Computed values

With harmonic transition-state theory on rev-vdW-DF2, we obtain for the reaction Ru(cod)(CO)3* + O* → Ru(cod)(CO)2* + CO2* on Ru(0001) (cod: 1,5-cyclooctadiene) (remark: this method missed its lab check on barriers; a ligand is bound by another atom than usual; only an estimate, as no saddle converged) a log10 of the forward rate constant in s⁻¹ at 200 °C, per site at unit coverages of -7.0, a log10 of the forward rate constant in s⁻¹ at 300 °C, per site at unit coverages of -3.3 and a log10 of the forward rate constant in s⁻¹ at 400 °C, per site at unit coverages of -0.8.